V2MoZn (Immm) by BEEF-vdW → volume 14.3 Å³/atom
S2 Sb2 Te1 (R-3m), (0001) plane strained biaxially by -1.5% by PBEsol+D3 → volume 24.9 Å³/atom
Al1 As3 In2 (Cm) by HSE12s → volume 22.3 Å³/atom
K2AgAuTe2 (P-6m2) by optB88-vdW → volume 32.0 Å³/atom
N2 W3 (R-3c) by r2SCAN → volume 11.4 Å³/atom
Ca2 F2 Fe2 O1 S2 (I4/mmm) by HSE06 → volume 15.2 Å³/atom
Sc4S (R-3m), at 1 GPa by r2SCAN+D3(BJ) → volume 22.0 Å³/atom
WFe2Ni (P4/mmm) by EAM (force field) (remark: doubtful: it relaxed to a cell whose proportions differ from the given one's by over 8%) → volume 12.0 Å³/atom